Calculated properties

Compound, Symmetry, System, Functional, Remark, Energy relative to the most stable terrace site [eV]
Ag, Fm-3m, "S adatom on the (111) surface, unreconstructed, with the A step (close-packed, with a square microfacet), on the vicinal (557) surface with terraces 14.1 Å wide, one S per 8.6 Å of step, with S at the step, bonded to 2 Ag of the step's edge and 2 Ag of the step's foot", PBEsol, not checked against measurements; sensitive to the k-mesh, -0.30
Cu, Fm-3m, "adsorbed atomic O on the (100) surface, unreconstructed, with the step along [011], on the vicinal (9 -1 1) surface with terraces 11.4 Å wide, one O per 7.6 Å of step, with O at the step, bonded to 2 Cu of the step's edge and 2 Cu of the terrace", RPBE on rescaled PBEsol geometries, not checked against measurements; sensitive to the k-mesh, 0.00